Computed values

ωB97M-V//r2SCAN+rVV10 predicts that the etch reaction YF3(s) + 2 CO(g) → YF3(CO)2(g) of YF3(s) (Pnma) (remark: only r2SCAN+rVV10 has a lab check's verdict) has an overall reaction energy per atom removed of 3.89 eV.
RPBE//rev-vdW-DF2 gives the reaction Ni(CH2CHCH2)(Cp)* → Ni(CH2CHCH2)* + (Cp)* on Si-terminated NiSi2(111) precovered with 5.2 I per nm² (simulation cell of 1.15 nm² in the surface plane) (remark: DFT didn't follow the whole path; it binds differently on the clean surface; the clean surface's value is doubtful) an energy of the transition state less that on the clean surface, both relative to the gas of 2.06 eV.